DFT results

| Crystal | Space group | System | Functional | Result |
|---|---|---|---|---|
| FeCo3 | I4/mmm | - | PET-OMat-S (machine-learned potential) | lowest zone-centre optic mode frequency (negative when imaginary) 142.7 cm^-1 |
| BaPd2P | I4_1/amd | Au-for-Pd substitution, 1/16 substitution | r2SCAN meta-GGA | density of electronic states g(E) within roughly 0.4 eV on either side of the Fermi level 0.304 states/eV per atom |
| ScAuZn | P-62m | - | r2SCAN meta-GGA | volume 18 Å³/atom |
| RuPt5(110) | P4/mmm | 5.8 Å thick | HSE06 hybrid DFT | workfunction 5.5 eV |